| Crystal | Symmetry | System | Functional | Remark | Lowest eigenvalue of the saddle-point elastic dipole tensor relative to the orientation-averaged ground state (positive for lattice expansion) [eV] | Intermediate principal value of the saddle-point elastic dipole tensor relative to the orientation-averaged ground state (positive = expansive) [eV] | Highest principal value of the activation elastic dipole tensor (saddle point minus orientation-averaged ground state, positive for expansion) [eV] |
|---|---|---|---|---|---|---|---|
| wurtzite AlN | - | Ni_i diffusion, path: the lowest for long-range travel within one plane, charge +2 | r²SCAN | the supercell may bias an open shell's anisotropy; not checked against measurements | 0.6 | 1.1 | 17.5 |
| α-Al2O3 | R-3c | Na migration by the interstitial mechanism, path: the lowest for long-range travel within one plane, charge +1 | HSE06 | not checked against measurements | 2.2 | 4.3 | 20.3 |
| orthorhombic HfO2 (hafnium oxide) | Pca21 | Al_i diffusion, path: the lowest for long-range travel along one line, charge +1 | HSE06 | not checked against measurements | -2.1 | 3.7 | 25.1 |
| 3C-SiC | F-43m | Fe migration by the interstitial mechanism, path: the lowest for long-range travel, charge 0 | HSE06 | not checked against measurements | -6.8 | 6.1 | 22.7 |
| rutile SnO2 | P42/mnm | Cl migration by the vacancy mechanism, path: the lowest for long-range travel, on O's site, paired with a vacancy of O, charge +3 | PBEsol | a rival form or path lies close; not checked against measurements | -16.1 | 4.3 | 15.9 |
| alpha-quartz SiO2 | P3221 | Mg_i diffusion, path: the lowest for long-range travel along one line, charge +2 | HSE06 | not checked against measurements | -1.9 | 1.8 | 2.7 |
| β-Ga2O3 | - | Pt_i diffusion, path: the lowest for long-range travel along one line, charge +2 | PBEsol | a rival form or path lies close; not checked against measurements | -8.2 | 2.6 | 6.9 |
| diamond-cubic Ge | Fd-3m | Te migration by the vacancy mechanism, path: the lowest for long-range travel, on Ge's site, paired with a vacancy of Ge, charge -2 | PBEsol | the same calculation in r2SCAN missed its lab check | -3.4 | 0.5 | 2.2 |
| cubic Mo | Im-3m | B_i diffusion, path: the lowest for long-range travel | PBEsol | this method missed its lab check | -10.6 | 6.6 | 6.6 |
| C | Fd-3m | Mn migration by the interstitial mechanism, path: the lowest for long-range travel, charge +1 | r²SCAN | this method missed its lab check | -13.6 | 12.2 | 13.7 |
| rock-salt TiN | Fm-3m | C_i diffusion, path: the lowest for long-range travel | PBEsol | not checked against measurements | -13.4 | -3.0 | 8.2 |
| CaF2 | Fm-3m | H migration by the interstitial mechanism, path: the lowest for long-range travel, charge -1 | HSE06 | a rival form or path lies close; not checked against measurements | 0.8 | 3.3 | 3.8 |
| hcp Ti | - | B_i diffusion, path: the lowest for long-range travel within one plane | RPBE | the same calculation in PBEsol missed its lab check | -11.6 | 3.7 | 5.4 |
| zinc-blende InP | F-43m | vacancy-assisted diffusion of substitutional As on P sites, path: the lowest for long-range travel, charge +1 | PBEsol | a rival form or path lies close; the same calculation in r2SCAN missed its lab check | -2.2 | 0.3 | 12.6 |
| BN | F-43m | F migration by the interstitial mechanism, path: the lowest for long-range travel, charge -1 | HSE06 | depends on the cell's size; not checked against measurements | -19.2 | -14.2 | 47.3 |
| alpha-Co | - | H_i diffusion, path: the lowest for long-range travel | PBEsol | a rival form or path lies close; the same calculation in RPBE missed its lab check | -0.3 | 2.3 | 3.1 |
| cubic Y2O3 | Ia-3 | B_i diffusion, path: the lowest for long-range travel, charge +3 | HSE06 | a rival form or path lies close; not checked against measurements | -10.3 | 1.4 | 2.2 |
| bixbyite In2O3 | Ia-3 | Mn_i diffusion, path: the lowest for long-range travel, charge +2 | r²SCAN | the supercell may bias an open shell's anisotropy; not checked against measurements | -0.9 | 7.7 | 11.1 |
| hafnon (HfSiO4) | - | As_i diffusion, path: the lowest for long-range travel along one line, charge -1 | PBEsol | a rival form or path lies close; not checked against measurements | -11.3 | -2.2 | 10.5 |
| monoclinic ZrO2 | P21/c | Be_i diffusion, path: the lowest for long-range travel along one line, charge +2 | HSE06 | not checked against measurements | -5.2 | 2.4 | 9.6 |
| hexagonal GaN | - | vacancy-assisted diffusion of substitutional Zn on Ga sites, path: the lowest for long-range travel within one plane, charge -4 | PBEsol | the pair may not be bound; a rival form or path lies close; not checked against measurements | -11.0 | -2.6 | 5.2 |
| CuAu-I ordered InGaAs2 | P-4m2 | Li migration by the interstitial mechanism, an ordered alloy, path: the lowest for long-range travel within one plane, charge +1 | r²SCAN | a rival form or path lies close; not checked against measurements | -0.6 | 1.1 | 2.1 |
| CaF2-type CoSi2 | - | vacancy-assisted diffusion of substitutional Ti on Co sites, path: the lowest for long-range travel | PBEsol | not checked against measurements | -0.3 | 9.5 | 13.3 |
| rutile GeO2 | P42/mnm | C_i diffusion, path: the lowest for long-range travel along one line, charge +4 | HSE06 | not checked against measurements | -12.9 | 7.9 | 17.2 |
| monoclinic InGaZnO4 (indium gallium zinc oxide) | P2/m | Fe_i diffusion, with its cations ordered, path: the lowest for long-range travel along one line, charge +2 | PBEsol | a rival form or path lies close; the supercell may bias an open shell's anisotropy; not checked against measurements | -4.8 | -3.9 | 0.3 |
| hexagonal La2O3 | - | Ga_i diffusion, path: the lowest for long-range travel within one plane, charge +1 | PBEsol | a rival form or path lies close; not checked against measurements | 4.0 | 10.6 | 19.7 |
| cubic GaP | - | As_i diffusion, path: the lowest for long-range travel, charge -1 | PBEsol | a rival form or path lies close; not checked against measurements | -8.4 | 3.4 | 4.6 |
| zinc-blende Si0.5Ge0.5 | - | Mg_i diffusion, an ordered alloy, path: the lowest for long-range travel, charge +2 | HSE06 | not checked against measurements | -1.5 | 4.8 | 4.8 |
| wurtzite ZnO | P63mc | H_i diffusion, path: the lowest for long-range travel, charge +1 | HSE06 | a rival form or path lies close; not checked against measurements | -8.7 | -1.9 | 0.8 |
| diamond cubic Si | - | vacancy-assisted diffusion of substitutional In on Si sites, path: the lowest for long-range travel, charge 0 | HSE06 | the same calculation in r2SCAN missed its lab check | -9.1 | -1.3 | 13.1 |
| sinoite (Si2N2O) | - | Al_i diffusion, path: the lowest for long-range travel along one line, charge +1 | r²SCAN | not checked against measurements | -6.7 | -0.3 | 5.2 |
| rhombohedral LaAlO3 | R-3c | Na migration by the interstitial mechanism, path: the lowest for long-range travel, charge +1 | r²SCAN | rough, as the host's stress is far from linear; not checked against measurements | -10.2 | -6.2 | 24.5 |